We ran r2SCAN with spin-orbit coupling, by independent particles and with the shift to HSE06's gap, where absorption reaches 1 per μm on sillenite-type TiBi12O20 (gap: HSE06, wavelength: 633, thickness: 500) (remark: by direct transitions alone, 0.28 eV above the indirect gap) and found that its threshold energy hν for an absorption coefficient of 1 per μm including the spin-orbit interaction is 3.52 eV. We ran r2SCAN with spin-orbit coupling, by independent particles and with the shift to HSE06's gap, where absorption reaches 1 per μm on tetragonal Ga2Sr3O6 (I4/mmm, tetragonal) (gap: HSE06, wavelength: 589, thickness: 500) (remark: by direct transitions alone, 0.69 eV above the indirect gap) and found that its threshold energy hν for an absorption coefficient of 1 per μm including the spin-orbit interaction is 3.53 eV. We ran r2SCAN with spin-orbit coupling, by independent particles and with the shift to G0W0's gap, where absorption reaches 1 per μm on hexagonal NaK2As (P6_3/mmc, hexagonal) (gap: G0W0, wavelength: 589, thickness: 500) and found that its threshold energy hν for an absorption coefficient of 1 per μm including the spin-orbit interaction is 1.25 eV. We ran r2SCAN with spin-orbit coupling, by independent particles and with the shift to HSE06's gap, where absorption reaches 1 per μm on rhombohedral Bi2TeS2 (R3m, rhombohedral) (gap: HSE06, wavelength: 589, thickness: 500) and found that its threshold energy hν for an absorption coefficient of 1 per μm including the spin-orbit interaction is 0.48 eV. When monoclinic TeSe2 (C2, monoclinic) (gap: HSE06, wavelength: 589, thickness: 500) is calculated with r2SCAN with spin-orbit coupling, by independent particles and with the shift to HSE06's gap, where absorption reaches 1 per μm, the threshold energy hν for an absorption coefficient of 1 per μm including the spin-orbit interaction is 0.82 eV. We ran r2SCAN with spin-orbit coupling, by independent particles and with the shift to HSE06's gap, where absorption reaches 1 per μm on hexagonal InS (P6_3/mmc, hexagonal) (gap: HSE06, wavelength: 589, thickness: 500) and found that its threshold energy hν for an absorption coefficient of 1 per μm including the spin-orbit interaction is 1.79 eV. When BiAuO2 (P21/m) (gap: HSE06, wavelength: 633, thickness: 500) is calculated with r2SCAN with spin-orbit coupling, by independent particles and with the shift to HSE06's gap, where absorption reaches 1 per μm (remark: by direct transitions alone, 0.64 eV above the indirect gap), the threshold energy hν for an absorption coefficient of 1 per μm including the spin-orbit interaction is 2.23 eV.